YVSe4 (yttrium vanadium selenide) (space group I41/a, #88); PBEsol (remark: doubtful: the cell is unstable against strain in DFT); elastic stiffness c11 94.97 GPa; elastic stiffness c12 56.07 GPa; elastic stiffness c13 51.02 GPa; elastic stiffness c33 84.21 GPa; elastic stiffness c44 10.94 GPa
Y2Ni6B (yttrium nickel boride) (space group Fm-3m, #225); PBEsol (remark: doubtful: the cell is unstable against strain in DFT); elastic stiffness c11 204.5 GPa; elastic stiffness c12 129.9 GPa; elastic stiffness c44 -28.93 GPa
Y2IrSi2 (yttrium iridium silicide) (space group P4/mbm, #127); PBEsol (remark: doubtful: the cell is unstable against strain in DFT); elastic stiffness c11 -222.1 GPa; elastic stiffness c12 554.6 GPa; elastic stiffness c13 82.42 GPa; elastic stiffness c33 222.0 GPa; elastic stiffness c44 89.53 GPa
SrSiBi2O8 (space group P-3, #147); PET-OMAD-S (machine-learned potential) (remark: doubtful: the cell is unstable against strain in DFT); elastic stiffness c11 71.36 GPa; elastic stiffness c12 53.60 GPa; elastic stiffness c13 24.93 GPa; elastic stiffness c33 63.38 GPa; elastic stiffness c44 -12.17 GPa
UMn4P2 (uranium manganese phosphide) (space group P42/mnm, #136); MACE-MPA-0 (machine-learned potential); elastic stiffness c11 137.4 GPa; elastic stiffness c12 220.2 GPa; elastic stiffness c13 133.4 GPa; elastic stiffness c33 292.0 GPa; elastic stiffness c44 89.65 GPa
Cs2TlVSe4 (space group I-42m); PET-OMAD-S+D3(BJ) (machine-learned potential); elastic stiffness c11 46.56 GPa; elastic stiffness c12 6.93 GPa; elastic stiffness c13 6.07 GPa; elastic stiffness c33 58.98 GPa; elastic stiffness c44 0.56 GPa
MgAgCl3 (magnesium silver chloride) (space group R-3, #148); PET-MAD-S 1.6 (machine-learned potential); elastic stiffness c11 60.24 GPa; elastic stiffness c12 34.52 GPa; elastic stiffness c13 31.88 GPa; elastic stiffness c33 36.17 GPa; elastic stiffness c44 -0.07 GPa
Ca2PdH4 (calcium palladium hydride) (space group I4/mmm, #139); PET-OMAD-S (machine-learned potential); elastic stiffness c11 92.25 GPa; elastic stiffness c12 25.62 GPa; elastic stiffness c13 29.47 GPa; elastic stiffness c33 82.17 GPa; elastic stiffness c44 -4.68 GPa
Ta-Ru-Zn compound Ta4Ru5Zn (space group P4/mmm, #123); PBEsol; elastic stiffness c11 272.0 GPa; elastic stiffness c12 286.2 GPa; elastic stiffness c13 203.8 GPa; elastic stiffness c33 356.6 GPa; elastic stiffness c44 93.89 GPa
Ni-Cu-Al compound Ni3CuAl2 (space group P4/mmm, #123); PET-OMat-S (machine-learned potential); elastic stiffness c11 169.2 GPa; elastic stiffness c12 172.9 GPa; elastic stiffness c13 141.3 GPa; elastic stiffness c33 222.2 GPa; elastic stiffness c44 110.8 GPa
MgSnCoF6 (magnesium tin cobalt fluoride) (space group P312, #149); CHGNet 0.3.0 (machine-learned potential); elastic stiffness c11 60.06 GPa; elastic stiffness c12 54.84 GPa; elastic stiffness c13 27.48 GPa; elastic stiffness c33 35.31 GPa; elastic stiffness c44 18.51 GPa
Ta-Pt compound TaPt (space group P4/mmm, #123); EAM (force field) (remark: doubtful: it relaxed to a cell whose proportions differ from the given one's by over 8%); elastic stiffness c11 350.8 GPa; elastic stiffness c12 91.95 GPa; elastic stiffness c13 151.4 GPa; elastic stiffness c33 243.7 GPa; elastic stiffness c44 40.60 GPa
TiTa2Nb3Ge3 (titanium tantalum niobium germanide) (space group R3, #146); PET-OMat-S (machine-learned potential); elastic stiffness c11 186.6 GPa; elastic stiffness c12 104.8 GPa; elastic stiffness c13 118.8 GPa; elastic stiffness c33 238.9 GPa; elastic stiffness c44 49.90 GPa; largest normal-mode wavenumber at the simulation cell's Brillouin-zone center 273.1 cm-1
La3AuGa3Ge2 (lanthanum gold gallium germanide) (space group P-62m, #189); PET-MAD-S 1.6 (machine-learned potential); elastic stiffness c11 39.54 GPa; elastic stiffness c12 80.67 GPa; elastic stiffness c13 42.98 GPa; elastic stiffness c33 130.8 GPa; elastic stiffness c44 30.09 GPa
RbKTlFeO4 (space group I-4, #82); PBEsol (remark: not the ground state); elastic stiffness c11 97.72 GPa; elastic stiffness c12 35.90 GPa; elastic stiffness c13 41.30 GPa; elastic stiffness c33 38.63 GPa; elastic stiffness c44 21.31 GPa; largest atomic spin magnetic moment 3.719 μ_B
Na2LiPSe4 (space group I-4); PBEsol (remark: doubtful: the cell is unstable against strain in DFT); elastic stiffness c11 44.94 GPa; elastic stiffness c12 17.78 GPa; elastic stiffness c13 18.74 GPa; elastic stiffness c33 27.62 GPa; elastic stiffness c44 11.59 GPa
ScAgS2 (space group P3m1); SevenNet-0+D3(BJ) (machine-learned potential); elastic stiffness c11 84.43 GPa; elastic stiffness c12 54.79 GPa; elastic stiffness c13 58.00 GPa; elastic stiffness c33 113.0 GPa; elastic stiffness c44 -15.55 GPa